Simulation summary

According to HSE06 on r2SCAN geometries, an O atom (bonded to 1 Ga and 2 Zn; 3.87 Å from the defect) at an O vacancy holding two H (charge +2; as one H on metal and a hydroxyl; the missing O was bonded to 2 Ga and 1 Zn; nearest metals Ga at 1.7 Å, Ga at 1.9 Å, Zn at 2.3 Å, Zn at 2.7 Å and Ga at 3.4 Å) in gallium zinc oxide (amorphous, 1 Ga per 1 Zn) (remark: such values missed their lab check; a learned potential made the glass) has a ¹⁷O quadrupole coupling constant (C_Q) of 5.38 MHz.